Relaxed structures from a DFT study of the aqueous cleavage of the Mo-O bond of MoO2(OH)-OMoO2OH (a cluster model of MoO3) by H2O2 (keeping its O-O bond); 3 further explicit waters

They can include metastable forms and fragments. Learned potentials proposed many of the starting structures.

The reactants' complex (10 H, 2 Mo and 12 O atoms, singlet), relaxed in B3LYP-D4 in a continuum of water:
24
pbc="F F F"
O -2.497 -0.396 1.191
Mo -1.273 -0.45 2.392
O -2 -0.775 3.896
O -0.075 -1.797 2.025
O -0.419 1.197 2.47
Mo 0.617 2.401 1.398
O 0.923 3.85 2.275
O -0.254 2.781 -0.072
O 2.126 1.648 0.984
O 0.19 -2.724 -1.356
O 1.027 -2.277 -0.278
O 2.088 0.013 -1.172
O -0.12 1.072 -1.993
O -1.764 -0.816 -1.411
H 0.287 -1.98 1.091
H 2.242 0.595 -0.382
H -0.563 -2.076 -1.351
H 1.483 -1.463 -0.638
H 2.901 0.029 -1.702
H 0.783 0.644 -1.789
H -0.229 1.791 -1.276
H -0.823 0.353 -1.803
H -2.528 -0.96 -1.992
H -2.123 -0.657 -0.506

The products' complex (10 H, 2 Mo and 12 O atoms, singlet), relaxed in B3LYP-D4 in a continuum of water:
24
pbc="F F F"
O 2.4 -0.951 1.908
Mo 2.463 -0.63 0.202
O 4.098 -0.609 -0.336
O 1.582 -1.871 -0.674
O 1.646 1.068 -0.143
Mo -1.421 0.091 2.284
O -1.894 -1.365 1.454
O -2.547 0.489 3.498
O 0.114 -0.403 3.258
O -1.706 1.404 0.849
O -0.387 1.586 1.459
O -0.961 -1.889 -0.889
O -1.527 0.538 -1.697
O 0.698 1.5 -2.435
H 1.192 1.349 -1.528
H 0.963 -0.587 2.776
H -0.251 1.126 -2.258
H 0.853 1.283 0.444
H 0.065 -1.919 -0.807
H -1.324 -1.78 0.057
H -2.34 0.726 -2.194
H -1.193 -1.013 -1.337
H -1.647 0.917 -0.782
H 1.125 0.939 -3.109

An intermediate (10 H, 2 Mo and 12 O atoms, singlet), relaxed in B3LYP-D4 in a continuum of water:
24
pbc="F F F"
O 0.582 -2.647 -1.395
Mo 1.951 -2.185 -0.402
O 3.279 -3.227 -0.737
O 1.507 -2.335 1.286
O 2.41 -0.399 -0.786
Mo 1.644 1.343 -0.898
O 0.328 1.129 -2.001
O 2.859 2.299 -1.607
O -0.031 -0.455 2.133
O 0.838 2.48 0.468
O 1.504 1.345 1.104
O -1.292 -0.907 -1.644
O -2.169 -0.264 0.685
O -1.955 2.357 0.63
H -3.025 -0.589 1.006
H 0.507 -1.278 1.857
H -0.741 -0.087 -1.852
H -0.976 2.431 0.57
H -1.704 -0.725 -0.724
H -0.606 -1.661 -1.536
H -0.91 -0.468 1.619
H 0.51 0.326 1.753
H -2.218 0.742 0.651
H -2.291 2.774 -0.178

An intermediate (10 H, 2 Mo and 12 O atoms, singlet), relaxed in B3LYP-D4 in a continuum of water:
24
pbc="F F F"
O -2.039 1.717 -0.183
Mo -2.476 0.017 -0.708
O -1.583 -0.408 -2.113
O -4.143 -0.028 -1.076
O -2.137 -1.192 0.652
Mo -0.829 -1.981 1.828
O -1.762 -3.095 2.725
O -0.337 -0.665 2.818
O 0.921 0.703 -2.416
O 0.217 -2.488 0.186
O 0.806 -2.939 1.449
O 0.338 2.562 -0.39
O 1.541 0.97 1.549
O 1.899 -0.633 -0.452
H 0.896 0.484 2.113
H 0.027 0.302 -2.508
H 1.838 0.003 0.343
H 0.653 2.086 -1.189
H 0.807 2.122 0.355
H 1.22 -1.374 -0.267
H 2.292 1.197 2.12
H -1.062 2.082 -0.268
H 1.337 0.678 -3.292
H 1.574 -0.121 -1.275

An intermediate (10 H, 2 Mo and 12 O atoms, singlet), relaxed in B3LYP-D4 in a continuum of water:
24
pbc="F F F"
O 0.911 -2.429 2.031
Mo 0.251 -0.987 1.404
O -1.027 -0.581 2.448
O 1.675 0.066 2.747
O -0.615 -1.544 -0.129
Mo -1.889 -1.196 -1.535
O -2.936 -0.025 -0.827
O -2.706 -2.684 -1.717
O 2.164 -0.833 0.122
O -1.611 -0.52 -3.324
O -0.319 -0.828 -2.711
O 1.417 0.97 -1.719
O 0.291 1.111 0.699
O -2.104 2.186 0.603
H 0.677 1.261 -0.202
H 2.09 -0.229 -0.661
H 2.576 -0.3 2.758
H 0.757 0.462 -2.254
H 1.764 1.01 2.523
H 1.88 1.576 -2.316
H -0.614 1.551 0.709
H -2.549 2.203 1.464
H 2.45 -1.695 -0.219
H -2.534 1.456 0.103

An intermediate (10 H, 2 Mo and 12 O atoms, singlet), relaxed in B3LYP-D4 in a continuum of water:
24
pbc="F F F"
O 1.269 3.242 -0.887
Mo 0.402 1.529 -1.078
O 0.515 1.437 -2.779
O -1.245 1.916 -0.763
O 0.341 -0.31 -0.605
Mo -0.333 -1.832 0.325
O 0.914 -2.929 0.061
O 0.394 -0.88 1.882
O -2.227 -0.382 0.439
O -1.813 -3.101 0.479
O -1.354 -2.694 1.758
O 2.685 0.89 -0.894
O 0.811 1.636 1.256
O -1.119 -2.094 -1.745
H -2.58 -0.262 1.334
H -2.041 0.52 0.098
H 3.264 1.545 -0.473
H 0.05 -1.158 2.746
H 2.808 0.067 -0.394
H 1.46 3.543 0.016
H 0.19 2.223 1.715
H 0.648 0.721 1.625
H -2.057 -2.335 -1.837
H -0.983 -1.291 -2.278

An intermediate (10 H, 2 Mo and 12 O atoms, singlet), relaxed in B3LYP-D4 in a continuum of water:
24
pbc="F F F"
O -2.625 0.617 2.67
Mo -1.198 0.719 1.72
O -1.266 2.138 0.726
O 0.185 0.813 2.757
O -0.986 -0.88 0.537
Mo -2.17 -1.602 -0.943
O -1.665 -0.603 -2.252
O -1.524 -3.173 -1.086
O 1.082 2.192 -0.821
O -4.069 -1.738 -1.005
O -3.666 -1.146 0.266
O 0.923 0.149 -2.194
O 2.457 0.906 1.191
O 1.465 -1.268 -0.027
H 1.792 0.967 1.914
H 1.691 1.875 -0.108
H 1.993 -0.59 0.475
H -0.035 -0.066 -2.359
H 0.96 1.087 -1.637
H 0.011 -1.111 0.35
H 3.323 1.075 1.592
H 1.223 -0.53 -1.52
H 0.22 2.304 -0.357
H 1.879 -2.134 0.112

An intermediate (10 H, 2 Mo and 12 O atoms, singlet), relaxed in B3LYP-D4 in a continuum of water:
24
pbc="F F F"
O 2.036 -2.138 0.648
Mo 0.827 -1.781 -0.488
O -0.707 -2.614 0.135
O 1.128 -2.729 -1.869
O -0.132 0.02 -0.089
Mo -0.403 0.971 1.64
O 0.612 2.344 1.455
O 0.271 -0.156 2.726
O 2.752 1.88 -0.322
O -2.033 1.603 2.432
O -2.332 0.972 1.149
O -1.048 1.28 -2.113
O 1.935 -0.255 -1.551
O -2.756 -1.779 1.512
H 2.24 0.585 -1.066
H 2.833 2.629 -0.933
H -1.451 -2.261 0.726
H -0.581 1.028 -2.926
H -1.981 1.069 -2.282
H -0.507 0.511 -0.913
H 2.681 -0.579 -2.082
H -2.671 -1.949 2.463
H 2.062 2.147 0.322
H -2.772 -0.799 1.428

An intermediate (10 H, 2 Mo and 12 O atoms, singlet), relaxed in B3LYP-D4 in a continuum of water:
24
pbc="F F F"
O -2.339 0.396 -2.059
Mo -1.822 -0.481 -0.701
O -1.762 -2.107 -1.188
O -3.376 -0.439 0.383
O 0.247 -0.263 -1.177
Mo 1.443 1.282 -1.563
O 0.285 2.536 -1.735
O 2.146 0.878 -3.064
O 1.338 -2.39 -0.064
O 2.342 0.807 0.151
O 2.869 2.005 -0.495
O -1.45 1.558 0.282
O -0.801 -1.162 1.261
O 0.447 1.082 2.116
H -0.076 -1.785 1.038
H 2.261 -2.306 0.224
H 1.251 1.098 1.543
H -1.056 2.177 -0.364
H -0.814 1.545 1.043
H 0.749 -1.076 -0.865
H -0.355 -0.428 1.754
H -3.495 -1.156 1.03
H 1.281 -3.247 -0.517
H 0.688 1.475 2.968

An intermediate (10 H, 2 Mo and 12 O atoms, singlet), relaxed in B3LYP-D4 in a continuum of water:
24
pbc="F F F"
O 2.138 -1.282 1.452
Mo 1.397 -1.969 0.04
O 1.946 -3.589 -0.152
O 1.836 -1.034 -1.372
O -0.508 -1.913 0.255
Mo -2.046 -1.5 -0.727
O -2.159 -2.727 -1.89
O -2.048 0.094 -1.795
O -3.437 -1.673 0.233
O -1.706 0.518 0.886
O -1.281 0.072 2.183
O 0.314 2.204 0.32
O 0.427 1.065 -1.936
O 2.394 1.433 1.747
H 2.336 0.449 1.689
H 2.319 1.636 2.692
H -2.433 0.04 -2.688
H -0.745 -0.717 1.963
H 0.184 3.164 0.367
H -0.997 1.177 0.642
H 1.026 0.257 -1.767
H -0.511 0.707 -1.982
H 0.445 1.612 -1.057
H 1.107 1.978 0.896

An intermediate (10 H, 2 Mo and 12 O atoms, singlet), relaxed in B3LYP-D4 in a continuum of water:
24
pbc="F F F"
O -0.541 -2.664 -3.322
Mo -0.671 -1.476 -2.108
O -2.3 -0.953 -2.023
O 0.437 -0.072 -2.551
O -0.19 -2.186 -0.455
Mo 1.183 -2.04 0.874
O 1.926 -3.558 0.712
O 2.328 -0.9 0.336
O 1.102 -1.977 2.763
O -0.144 0.5 2.478
O -0.458 -0.395 1.404
O -2.11 1.042 -0.048
O 1.673 1.803 1.059
O 0.077 2.141 -1.222
H 0.312 0.833 -2.098
H 0.782 -1.123 3.127
H 0.561 1.083 2.049
H -1.093 0.122 0.813
H -2.484 0.445 -0.729
H -2.859 1.429 0.43
H 2.131 0.982 0.794
H 1.162 2.049 0.256
H -0.023 2.965 -1.724
H -0.803 1.949 -0.817

An intermediate (10 H, 2 Mo and 12 O atoms, singlet), relaxed in B3LYP-D4 in a continuum of water:
24
pbc="F F F"
O 1.453 -1.009 -3.731
Mo 0.644 -0.177 -2.48
O -1.044 -0.481 -2.614
O 0.994 1.626 -2.671
O 1.236 -0.758 -0.845
Mo 1.553 -0.819 1.069
O 2.588 -2.158 1.198
O 2.548 0.549 1.233
O 0.729 -0.723 2.82
O -0.799 1.314 2.11
O -0.335 0.847 0.833
O -0.254 -2.296 0.868
O -0.183 3.055 -0.872
O -2.207 -0.702 -0.135
H 0.528 2.264 -2.018
H 0.229 -1.517 3.078
H -0.37 0.643 2.702
H -1.129 0.34 0.472
H -1.076 -1.851 0.543
H -0.068 -2.996 0.221
H -0.223 2.354 -0.182
H 0.389 3.747 -0.504
H -3.16 -0.604 0.008
H -2.043 -0.649 -1.103

The products' complex (10 H, 2 Mo and 12 O atoms, singlet), relaxed in B3LYP-D4 in a continuum of water:
24
pbc="F F F"
O 2.7 1.052 0.084
Mo 1.392 1.551 1.108
O 0.816 0.172 2.016
O 2.041 2.902 2.256
O 0.076 2.128 0.122
Mo -2.571 -0.599 0.215
O -4.183 -1.013 0.539
O -2.29 -0.827 -1.462
O -2.419 1.239 0.501
O -1.401 -1.012 2.015
O -1.379 -1.979 0.927
O 1.052 -2.565 -0.382
O -0.142 0.782 -2.355
O 1.889 -0.623 -1.805
H 1.432 3.325 2.888
H -1.509 1.639 0.383
H -0.466 -0.546 2.005
H 0.228 -2.323 0.093
H 0.83 -3.358 -0.896
H -0.92 0.209 -2.183
H -0.116 1.382 -1.578
H 1.047 -0.075 -2.094
H 1.543 -1.43 -1.259
H 2.349 -0.03 -1.141

The products' complex (10 H, 2 Mo and 12 O atoms, singlet), relaxed in B3LYP-D4 in a continuum of water:
24
pbc="F F F"
O 0.255 -3.422 1.276
Mo -0.596 -2.333 -0.016
O 0.055 -2.933 -1.463
O -2.204 -2.873 0.032
O -1.064 -1.048 1.843
Mo 1.245 2.475 -1.257
O 2.838 2.599 -0.216
O 1.4 3.767 -2.363
O -0.028 2.794 -0.135
O 0.515 0.987 -2.298
O 1.835 0.633 -1.775
O -2.039 1.226 0.809
O -1.242 -0.538 -0.994
O 1.31 -1.097 0.185
H -0.206 -3.596 2.115
H -1.371 1.914 0.575
H 1.435 -0.599 1.008
H -0.34 -0.922 2.476
H 3.278 1.788 0.088
H -1.441 -0.15 1.659
H -1.717 0.127 -0.421
H -2.888 1.677 0.933
H -0.568 -0.01 -1.509
H 1.538 -0.466 -0.554

The reactants' complex (10 H, 2 Mo and 12 O atoms, singlet), relaxed in B3LYP-D4 in a continuum of water:
24
pbc="F F F"
O -0.616 -2.559 -3.236
Mo -0.507 -1.513 -1.899
O -2.088 -1.052 -1.446
O 0.456 -0.036 -2.401
O 0.33 -2.422 -0.474
Mo 1.704 -2.322 0.797
O 2.562 -3.788 0.835
O 2.78 -1.077 0.341
O 1.052 -2.005 2.498
O -0.162 0.347 2.533
O -1.142 -0.2 1.626
O -2.358 1.475 -0.137
O 1.583 1.483 0.939
O -0.001 2.198 -1.22
H 0.279 0.883 -1.975
H 0.66 -1.089 2.67
H 0.5 0.815 1.92
H -1.58 0.586 1.216
H -2.541 0.673 -0.666
H -3.194 1.964 -0.082
H 2.088 0.708 0.624
H 1.096 1.812 0.15
H 0.023 3.009 -1.752
H -0.923 2.11 -0.863

The reactants' complex (10 H, 2 Mo and 12 O atoms, singlet), relaxed in B3LYP-D4 in a continuum of water:
24
pbc="F F F"
O 0.812 -1.841 2.531
Mo -0.24 -0.287 2.112
O -0.183 0.409 3.664
O -1.811 -0.929 1.965
O -0.575 1.385 1.083
Mo -1.218 2.049 -0.482
O -1.694 3.674 -0.265
O 0.033 1.982 -1.67
O -2.704 1.085 -1.034
O 2.461 1.077 -0.99
O 2.374 -0.305 -1.371
O 0.127 -1.158 -0.003
O 1.895 0.544 1.661
O -2.081 -1.413 -1.637
H 2.588 -0.091 1.902
H -2.542 0.138 -1.333
H 1.582 1.446 -1.283
H 2.563 -0.296 -2.328
H 0.892 -0.875 -0.549
H -2.71 -2.089 -1.335
H 2.102 0.825 0.737
H -0.648 -1.238 -0.606
H 0.894 -2.478 1.801
H -1.913 -1.613 -2.572
